Within r2SCAN meta-GGA, Sc2O2S (#15) is found to have a transverse elastic wave velocity in the polycrystal of 3.720 km/s and a Debye temperature (elastic) of 517.1 K.

ScPt6In (#123) was studied in BEEF-vdW, where its formation energy equals -0.7 eV/atom.

Within HISS, Lu2AsBi (#166) (under biaxial strain of +2.4% in the (0001) plane) is found to have a minimum optical phonon frequency ω_min at the Γ point (imaginary modes negative) of 80.13 cm^-1.

Within r²SCAN+SOC, HfTi2AlB (#123) is found to have a density of states within about 0.2 eV of the Fermi energy of 0.540 states/eV per atom.

MnZn2CoSe4 (#111) (under uniaxial strain of -0.75% in the [001] direction) was studied in HSE06 hybrid DFT, where its a-axis lattice constant equals 5.806 Å, its lattice parameter c equals 5.740 Å, its density equals 4.810 g/cm³, its average nearest-neighbor distance equals 2.516 Å, its minimum first-shell distance around Se equals 2.506 Å and its longest Se–X distance (X = first-shell neighbor) equals 2.545 Å.

Sc2SbSe (R-3m) was studied in r2SCAN meta-GGA, where its density of states within about 0.2 eV of the Fermi energy equals 0.479 states/eV per atom, its average Fermi velocity equals 4.957 10⁵ m/s, its intraband plasma frequency ωp (isotropic average) equals 4.122 eV, its unscreened plasma energy in the basal plane equals 4.191 eV, its Drude plasma energy ħω_p along the c axis equals 3.981 eV and its bulk resistivity × MFP, directional mean equals 16.40 10⁻¹⁶ Ω m².

Ba2SrNP (P4/mmm) was studied in r2SCAN meta-GGA, where its density equals 4.599 g/cm³, its average nearest-neighbor distance equals 2.833 Å, its a-axis lattice constant equals 5.374 Å, its lattice parameter c equals 5.091 Å and its mean P-site bond distance (CN = 12) equals 3.734 Å.

Within r2SCAN meta-GGA, Ga2Al2NP3 (#5) is found to have a me* of 0.24 m_0.

CrCu3 (Pm-3m) was studied in SCAN (remark: not the ground state; doubtful: it includes the strain energy of another functional's geometry), where its formation energy equals 0.1 eV/atom.

Ti5Ta (#189) was studied in SCAN+rVV10, where its density of states within about 0.2 eV of the Fermi energy equals 1.394 states/eV per atom.

Within r²SCAN+rVV10, Zr6CN5 (#155) is found to have a mean atomic volume of 12 Å³ per atom.

LaPtNiAl (R3m) was studied in r2SCAN meta-GGA, where its density of states within about 0.2 eV of the Fermi energy equals 0.585 states/eV per atom, its average Fermi velocity equals 4.766 10⁵ m/s, its intraband plasma frequency ωp (isotropic average) equals 4.949 eV, its unscreened plasma energy in the basal plane equals 5.398 eV, its Drude plasma energy ħω_p along the c axis equals 3.899 eV and its bulk resistivity × MFP, directional mean equals 11.99 10⁻¹⁶ Ω m².

WPd4 (I4/mmm) was studied in PBEsol+DMFT, where its maximum dynamically screened moment of a d shell in the paramagnetic state equals 0.037 μB, its maximum instantaneous local moment of a d shell equals 0.791 μB and its m*/m_band equals 1.055.

AuBPAs (Pmm2) was studied in MS-PBEl, where its formation energy equals -0.1 eV/atom.

Ca4PCl5 (#12) was studied in DFT (PBEsol), where its calculated band gap Eg equals 1.8 eV.

HfVSe4 (P2/m) was studied in DFT-LDA, where its formation energy equals -1.0 eV/atom.

Within r²SCAN+rVV10, Pb4CdS3Se2 (I4mm) is found to have a harmonic average of the effective mass of holes over crystal directions of 0.234 m_0.

Within LAK, ordered ZnSe0.4Te0.6 (#160) (remark: doubtful: it includes the strain energy of another functional's geometry) is found to have a formation energy of -0.7 eV/atom.

Within r²SCAN+SOC, Fr4BiAsSb4 (#42) is found to have a calculated minimum direct band gap of 0.510 eV.

As measured, ZrSiO4 (I41/amd) has a = 6.58, c = 5.93 Å (zircon) and a density of 4.7 g/cm³ (α). ZrSiO4 (I41/amd) was studied in r2SCAN meta-GGA, where its a-axis lattice constant equals 6.623 Å, its lattice parameter c equals 5.996 Å, its density equals 4.629 g/cm³, its average nearest-neighbor distance equals 1.710 Å, its minimum first-shell distance around O equals 1.625 Å and its longest O–X distance (X = first-shell neighbor) equals 1.625 Å.

CSi2 (#119) was studied in SCAN, where its density of states within about 0.2 eV of the Fermi energy equals 0.110 states/eV per atom.

Within optB88-vdW+U, karelianite (V2O3) (under biaxial strain of -1% in the (10-10) plane) is found to have a net spin moment of 0.8 μB per atom.

LaCo3Pd2 (#65) (under uniaxial strain of -1% in the [010] direction) was studied in DFT (PBEsol), where its net spin moment equals 0.8 μB per atom.

Within SCAN+rVV10, AuCdCuZn (F-43m) is found to have a density of states within about 0.2 eV of the Fermi energy of 0.239 states/eV per atom and an average Fermi velocity of 14.08 10⁵ m/s.

LaHCl2 (#194) was studied in HSE06+D3(BJ), where its mean atomic volume equals 22 Å³ per atom.

MgScPdNi (#216) was studied in vdW-DF-cx, where its formation energy equals -0.6 eV/atom.

Co2C (#58) (-2.25% biaxial strain in (001), no Poisson relaxation) was studied in DFT (PBEsol), where its density of states within about 0.2 eV of the Fermi energy equals 0.844 states/eV per atom, its strain energy per atom equals 19.33 meV atom⁻¹ and its mean in-plane stress (negative in compression) equals -16.78 GPa.

Within r²SCAN+D3(BJ)-ATM, Ca3Ga2O6 (#139) (at 9 GPa) is found to have a static dielectric constant of 22.

Within PET-OMAD-S (machine-learned potential), BaCuZn2 (#160) is found to have a mean atomic volume of 23 Å³ per atom.

Sb4BNAs4 (I-4) was studied in MACE-MPA-0 (machine-learned potential), where its minimum optical phonon frequency ω_min at the Γ point (imaginary modes negative) equals 47.25 cm^-1.

CaLaYZn (#139) was studied in HSE06 hybrid DFT, where its formation energy equals -0.2 eV/atom.

IrO2 (#136) (+2.25% [100]/[001] shear strain) was studied in MACE-MPA-0 (machine-learned potential), where its strain energy per atom equals 1.750 meV atom⁻¹ and its stress in shear equals 2.247 GPa.